{"formula": "HfS2(P-3m1):Cl_S 2.08%, 6.2×10²⁰ cm⁻³", "case": "3D bulk layered phase, charge-neutral ordered dopants, undoped r2SCAN+rVV10 cell, 3m dopant site", "xc": "r2SCAN+rVV10", "remark": "not checked against measurements", "mean nearest-neighbor distance of Cl [Å]": 2.689, "displacement of Cl from the lattice site [Å]": 0.00, "mean nearest-neighbor distance of the replaced atom in the undoped host [Å]": 2.539}
{"formula": "cubic SrTiO3 (Pm-3m) with Cl/(Cl+O) = 4.17% (2.1×10²¹ cm⁻³)", "case": "periodic array of neutral dopants, at the undoped r2SCAN lattice, site symmetry 4/mmm", "xc": "DFT-r2SCAN", "remark": "not checked against measurements; forms that distort the whole host were lower", "mean nearest-neighbor distance of Cl [Å]": 2.160, "displacement of Cl from the lattice site [Å]": 0.00, "mean nearest-neighbor distance of the replaced atom in the undoped host [Å]": 1.953}